We ran r2SCAN meta-GGA on an O atom (bonded to 2 In, 1 Ga and 1 Zn; 2.87 Å from the defect) (the higher in coupling of 2 such) at an O vacancy holding one H (charge +1; as H on metal; the missing O was bonded to 2 In and 1 Ga; nearest metals Ga at 1.9 Å, In at 2.0 Å, In at 2.4 Å, Ga at 3.3 Å and Zn at 3.4 Å) in amorphous InGaZnO$_{4}$ generated with a cooling rate of 3 K/ps (remark: such values missed their lab check; a learned potential made the glass; the sign means little, as η is near 1) and found that its electric quadrupole coupling constant C_Q of the O-17 nucleus is 2.38 MHz and its asymmetry parameter of the nuclear quadrupole interaction is 0.90.

We ran PBE0-D3(BJ)/SMD//B3LYP-D4 on the reaction of HF with the SiF$_{2}$O(SiH$_{2}$O) ring (a cluster representing strained SiO$_{2}$) in water that breaks the Si–O bond of SiF$_{2}$-O (3 extra explicit H2O, [etchant] = 1 M, second alternative to the lowest path found, associative) (remark: this method missed its lab check; rough, as a constrained structure stands in for a saddle) and found that its Gibbs free energy of activation ΔG‡ at 25 °C for the greatest climb from the reactants or any previously reached minimum is 45.6 kJ/mol.

When a C atom (in a molecule with no bond to the surface; bonded to H, 2 C and Hf; one of 8 alike) of intact adsorbed Hf(MeCp)2Me(OMe) on amorphous SiO2 with 4.1 Si-CH3 per nm² (coverage 0.69 per nm²) is calculated with HSE06 ΔSCF on r²SCAN+rVV10 geometries (remark: its lab check passed, but had no case like this; one small patch, and a learned potential made the glass), the C 1s XPS peak position on a binding-energy scale zeroed at the adsorbate-free surface's vacuum level and calibrated with one measured line is 288.91 eV.

When polar orthorhombic (Pca21) ZrO2 with Y on 6.25% of the cation sites, Sc on 6.25% of the cation sites and compensating vacancies on 3.12% of the O sites (stress-free, one quasi-random Zr28Y2Sc2O62 cell) is calculated with DFT-LDA (remark: not checked against measurements; a more distorted form of the stress-free polar phase is lower), the calculated bandgap (counting any defect levels) is 3.56 eV.

We ran rev-vdW-DF2 on monolayer puckered SnS (free-standing) containing In_Sn and found that its favoured charge state q for E$_{F}$ in the middle of the gap is -1 e.

When oxygen-site boron in MgO (1E20 defects/cm3 of charge +3, B shifted off its lattice site (interstitial-like, adjacent vacancy), phonon scattering by carriers not included) is calculated with PBEsol (partly with r²SCAN force constants) + T-matrix and Boltzmann transport (remark: the same calculation in r2SCAN missed its lab check on dopants that give free carriers; the defect's scattering is probably a little low), the κ$_{L}$ (300 K, boundary MFP 20 nm) is 14.0 W/m·K, the κ$_{L}$ (300 K, boundary MFP 100 nm) is 20.4 W/m·K and the κ$_{L}$ (300 K, boundary MFP 1000 nm) is 26.9 W/m·K.

When the decomposition of chemisorbed or physisorbed AlF$_{2}$I to surface-bound AlFI and F on Al/Ir-terminated IrAl(110) is calculated with rev-vdW-DF2 (remark: this method missed its lab check), the transition-state level on the energy profile, with the gas-phase reactant as zero is -1.51 eV.

We ran ωB97M-V//ωB97X-D3(BJ) on the gas-phase dissociative electron attachment e⁻ + C2F3I → CFICF + F⁻ (parent molecule: trifluoroiodoethylene) (remark: not checked against measurements) and found that its thermochemical threshold E$_{th}$(0 K) is 2.11 eV.

We ran HSE06 ΔSCF on a Si atom (bonded to 4 C at 1.84 to 1.98 Å; 0.8 Å into the 4H-SiC from the interface at the Si face (0001) of 4H-SiC) in a stack of nitrided SiO2 on the polar faces of 4H-SiC (remark: atoms' shifts narrowly missed their lab check; one small model of the interface; the frozen core made Si's shifts 12% too large in test molecules) and found that its silicon 2p binding energy minus its average over the interior of the 4H-SiC is 0.03 eV.

When the neon–zirconium neutral-atom pair in isolation (sign convention: + for a positive Zr end, state: lowest found) is calculated with scalar-relativistic r²SCAN, the dipole at 0.2 Å internuclear separation is 2.24 D, the dipole at 0.25 Å internuclear separation is 2.57 D, the dipole at 0.3 Å internuclear separation is 3.02 D, the dipole at 0.35 Å internuclear separation is 3.37 D, the dipole at 0.4 Å internuclear separation is 3.55 D and the dipole at 0.45 Å internuclear separation is 3.52 D.

When the decomposition of chemisorbed or physisorbed SiCl$_{3}$N(CH$_{3}$)$_{2}$ to surface-bound SiCl$_{2}$N(CH$_{3}$)$_{2}$ and Cl on Co/Si-terminated CoSi(100) is calculated with harmonic transition-state theory on r²SCAN+rVV10//rev-vdW-DF2 (remark: the same calculation in rev-vdW-DF2 missed its lab check on barriers; DFT didn't follow the whole path; the slab's lower magnetic state isn't used), the common logarithm of the rate constant of the back reaction in s⁻¹ per site, at 300 °C and unit coverages is -2.6 and the log10 of the reaction probability per gas-surface collision at 300 °C is -0.1.

When nitrogen substituting for oxygen in amorphous indium gallium oxide with In:Ga = 1:1 (on O site, pre-defect bond distances 2.02 Å to Ga and 2.09/2.17/2.33 Å to In) is calculated with r2SCAN meta-GGA (remark: a learned potential made the glass; not checked against measurements, and a related check on crystals missed; a single hole may be bound too weakly; one site in one model), the donor level (1+/0) below E$_{c}$ is 1.18 eV, the acceptor level (0/1-) below E$_{c}$ is 1.42 eV, the donor level (1+/0) above E$_{v}$ is 0.62 eV and the acceptor level (0/1-) above E$_{v}$ is 0.38 eV.

We ran transition-state theory on r²SCAN+rVV10 on the reaction OH* + aniline → NHPh* + H2O on Si(100)-(2×1):OH,H (one pair per dimer, OH confined to one side of the dimer row) (1.18 nm² supercell, gas pressure 10 Pa) (remark: not checked against measurements; with estimated vibrations) and found that its −k$_{B}$ d ln k$_{des}$/d(1/T) of the gaseous product at 250 °C is 0.59 eV, its log10(ν$_{des}$ / s⁻¹) of the gaseous product at 250 °C is 16.6 and its log10 k in s⁻¹ for the product desorption step at 250 °C is 10.9.

We ran LDA on r²SCAN+rVV10 geometries on a freestanding ZrO$_{2}$ membrane with (001) faces and 3 cation layers, derived from the polar oIII polymorph (Pca2_1) (polar axis along c, 2 H$_{2}$O adsorbed on each surface and 1 H⁺ transferred from the positive to the negative surface per 27 Å² cell) (remark: not checked against measurements; rough, as the bare film leaves this phase) and found that its change in total energy per cell when the adsorbate-free film takes up H$_{2}$O (negative if stabilizing) is -7.606 eV.

When a Ga atom (bonded to 4 O; 2.98 Å from the defect) at interstitial H (charge -1; as H on metal; nearest metals In at 1.8 Å, Ga at 1.8 Å, Zn at 2.8 Å, Ga at 3.0 Å and In at 3.1 Å) in amorphous In-Ga-Zn oxide (In:Ga:Zn = 2:3:1) is calculated with r2SCAN meta-GGA (remark: not checked against measurements; a learned potential made the glass; usually not the lowest form at this charge; without the cell's charged background, about 0.2 eV higher per unit of positive charge; with the core hole its sign may differ), the initial-state contribution to the Ga 1s binding energy shift from the average over Ga atoms in the defect-free film is 0.07 eV and the initial-state gallium 1s core-electron binding energy minus that of the same atom without the defect is -0.23 eV.

When the gas-phase reaction [Li(OiPr)]2 → 2 Li(OiPr) is calculated with PBE0-D3(BJ) (remark: not checked against measurements), the enthalpy change of dissociation at 298 K is 242.9 kJ/mol and the entropy of reaction at 298 K and 1 bar is 173 J/(mol K).

We ran r²SCAN with semicore states on an O atom (bonded to 2 In and 1 Zn at 1.92 to 2.14 Å) in amorphous indium-zinc oxide (1:1 In:Zn) (defect-free, melt-quenched sample 1) (remark: such values missed their lab check; a learned potential made the glass) and found that its electric quadrupole coupling constant C_Q of the O-17 nucleus is 4.48 MHz.

When the reaction MoCp2H2 → C10H11Mo* + H* (by C-H scission; MoCp2H2 = bis(cyclopentadienyl)dihydridomolybdenum) on bare molybdenum(110) (1.12 nm² of surface per supercell) is calculated with optB88-vdW//r²SCAN+rVV10 (remark: r2SCAN+rVV10 missed its lab check on barriers), the transition-state energy relative to the separated reactants is -2.55 eV.

We ran PBE0-D3(BJ) on the gas-phase reaction BaEt2 → BaHEt + C2H4 (remark: not checked against measurements) and found that its reaction enthalpy change, ΔH$_{rxn}$ (298 K) is 111.2 kJ/mol and its entropy of reaction at 298 K and 1 bar is 152 J/(mol K).

When Sn on Ga's site at the threading mixed (a+c) dislocation in GaN (P63mc) (Burgers vector 1/3⟨11-23⟩, line along [0001], glide plane (1-100), lowest core structure found, one defect per 10.4 Å of line) is calculated with dielectric-dependent r²SCAN hybrid on r²SCAN geometries (remark: the same calculation in r2SCAN missed its lab check in Si; may not be converged with the cell's size), the defect–dislocation binding energy for q = +1, positive for attraction is 0.93 eV.

We ran transition-state theory on r²SCAN+rVV10 on the reaction Na-O + H2O → Na-OH + H-O of one molecule with one Na-O bond in a-Na$_{2}$Si$_{2}$O$_{5}$ (at one 2.2 Å bond picked for a low transition state and for a low product, with the attacked Na bonded to 3 O, and the leaving O to 1 Si and 2 Na at angles of 87° and 145° to the bond) (remark: not checked against measurements; a learned potential made the glass; other bonds change too; rough, as the saddle's unstable mode wasn't resolved; the product is barely a minimum; no tunnelling or back reaction) and found that its log10 prefactor (s⁻¹, incl. ZPE term, 25 °C) is 12.5, its log10 prefactor (s⁻¹, incl. ZPE term, 400 °C) is 12.6 and its log10 prefactor (s⁻¹, incl. ZPE term, 900 °C) is 12.7.

When the elementary step SiH$_{3}$OCH(CH$_{3}$)$_{2}$* + * → SiH$_{2}$OCH(CH$_{3}$)$_{2}$* + H* on C54-TiSi$_{2}$(111) with Si termination is calculated with rev-vdW-DF2 (remark: this method missed its lab check), the E$_{a}$ from the adsorbed reactant is 0.12 eV and the transition-state level on the energy profile, with the gas-phase reactant as zero is -0.59 eV.

When a Zn atom (with a share of the trapped electrons; neighbours O at 1.95, 2.01 and 2.03 Å; nearest metal In at 2.53 Å; 1.66 Å from the defect) at an O vacancy (charge 0; the missing O was bonded to 2 In and 2 Zn; nearest metals Zn at 1.7 Å, In at 2.2 Å, In at 2.6 Å, Zn at 3.0 Å and Ga at 3.1 Å) in amorphous In-Ga-Zn oxide (In:Ga:Zn = 1:1:2) is calculated with r2SCAN meta-GGA (remark: a learned potential made the glass), the number of s electrons gained within the atom's sphere on introducing the defect is 0.07.

We ran HSE06 on r²SCAN geometries on an O atom (bonded to 1 In and 3 Zn; 3.56 Å from the defect) at an O vacancy holding one H (charge +1; as H on metal; the missing O was bonded to 1 In and 3 Zn; nearest metals In at 1.9 Å, Zn at 2.0 Å, Zn at 2.0 Å, Zn at 2.3 Å and Zn at 3.4 Å) in amorphous indium-zinc oxide (1:3 In:Zn) (remark: such values missed their lab check; a learned potential made the glass; includes a lasting rearrangement of the glass) and found that its electric quadrupole coupling constant C_Q of the O-17 nucleus is 4.38 MHz.

We ran HSE06 (relaxed in HSE06) on the N_O defect in a-In-Ga-Zn-O with a cation ratio of In:Ga:Zn = 1:2:1 (oxygen site, nearest neighbors in the defect-free cell: Zn 1.99 Å, In 2.16 Å, Ga 2.18 Å, In 2.23 Å) (remark: a learned potential made the glass; not checked against measurements, and a related check on crystals missed; one site in one model) and found that its donor level (1+/0) below E$_{c}$ is 2.06 eV, its acceptor level (0/1-) below E$_{c}$ is 0.63 eV, its transition level (1+/1-) above E$_{v}$ is 1.42 eV, its donor level (1+/0) above E$_{v}$ is 0.71 eV and its acceptor level (0/1-) above E$_{v}$ is 2.13 eV.

We ran rev-vdW-DF2 on the elementary step PtCl2(CO)* → PtCl(CO)* + Cl* on the Si-terminated (011) surface of PtSi (axes b < a < c) (remark: the saddle is mainly another motion than the bond's breaking; further bonds break past the saddle) and found that its platinum-chlorine distance in the activated complex (bond being broken) is 2.54 angstrom, its ν$_{imag}$ of the transition state (magnitude, slab frozen) is 18 cm⁻¹, its transition-state net Bader charge of the adsorbate is -1.01 e and its zero-point energy contribution to the forward activation barrier is -0.01 eV.

When Cl–H bond scission in adsorbed HCl on Ir(111) with a Cl precoverage of 6.8 × 10^14 cm⁻² (slab area 1.03 × 10⁻¹⁴ cm² per cell) is calculated with RPBE//rev-vdW-DF2 (remark: any barrier to entering the layer is left out), the transition-state level on the energy profile, with the gas-phase reactant as zero is 0.45 eV.

When antimony cluster (n = 3) on a bare TaN(100) substrate in the distorted cubic phase (most favorable stacked or standing-up configuration) is calculated with DFT (PBEsol) (remark: a soft, vacancy-free slab, unlike the real crystal), the shortest Sb-Sb bond length in the cluster is 2.75 angstrom, the minimum distance to surface Ta atoms is 2.98 angstrom, the Q$_{Bader}$ of the cluster is -0.61 e, the Hirshfeld net spin population N↑ − N↓ of the cluster is 0.0 Bohr magnetons and the adhesion energy relative to the free cluster frozen in its supported geometry (positive = bound) is 3.14 eV.

When InP (No. 216) (constant hydrostatic P = 8 GPa, tension ∥ [111], other σ$_{ij}$ relaxed, σ and ε referenced to the state under P alone) is calculated with r2SCAN meta-GGA (remark: not checked against measurements), the ideal tensile strength (first maximum of the true stress) is 22.6 GPa and the critical engineering strain ε$_{c}$ at peak tensile stress is 23.8 %.

When an In atom (neighbours O at 2.04, 2.10, 2.10 and 2.32 Å; nearest metal In at 3.16 Å; 1.62 Å from the defect) at an O vacancy holding one H (charge 0; as H on metal; the missing O was bonded to 3 In; nearest metals In at 1.6 Å, In at 2.1 Å, In at 2.4 Å, In at 3.1 Å and In at 3.8 Å) in amorphous In$_{2}$O$_{3}$ is calculated with r2SCAN meta-GGA (remark: a learned potential made the glass; this form is never the stable one in HSE06), the N$_{s}$↑ − N$_{s}$↓ in the atom's PAW sphere is 0.042 electrons, the p-orbital spin population in the atom's PAW sphere is 0.040 electrons and the d contribution to the atomic spin moment inside the PAW sphere is 0.011 electrons.

When Li-V co-doped wurtzite AlN with 4.17% Li and 4.17% V on the cation sites (unstressed, one Al$_{44}$Li$_{2}$V$_{2}$N$_{48}$ SQS, uniform polarity inversion across the flat-layer hexagonal state) is calculated with r²SCAN+rVV10 (remark: this method missed its lab check; real films switch at far lower fields), the intrinsic coercive field for forward switching, from the steepest slope of the energy path is 24.7 MV/cm and the intrinsic E$_{c}$ from the steepest slope of the path (backward) is 23.0 MV/cm.

We ran HSE06 (partly with r²SCAN force constants) + T-matrix and Boltzmann transport on gallium-site aluminum in GaAs (charge state q = 0) (remark: the same calculation in r2SCAN missed its lab check) and found that its κ$_{L}$ at room temperature with 1 × 10¹⁷ defects/cm³ is 46.2 W/m·K, its κ$_{ph}$ (T = 300 K, n$_{def}$ = 1 × 10¹⁸ cm⁻³) is 46.1 W/m·K, its lattice thermal conductivity κ$_{l}$ (300 K, 1e19 defects/cm³) is 45.3 W/m·K, its lattice thermal conductivity κ$_{L}$ (300 K, 1e20 defects/cm³) is 39.9 W/m·K and its lattice part of the thermal conductivity at room temperature with 1 × 10²¹ defects per cm³ is 24.5 W/m·K.